{"formula": "bare RuAl(110)", "case": "recoil ejection of Ru from the surface, kick along the outward normal to the Ru atom, which has 4 Ru-Ru and 6 Ru-Al bonds to the surface and is outermost, 1.00 nm² cell at 0 K", "xc": "r²SCAN molecular dynamics", "remark": "not checked against measurements", "estimated outward translational energy of the desorbed Ru atom after a recoil of 7.863 eV [eV]": 0.12, "estimated outward translational energy of the desorbed Ru atom after a recoil of 8.295 eV [eV]": 0.53, "estimated outward translational energy of the desorbed Ru atom after a recoil of 10.47 eV [eV]": 2.68}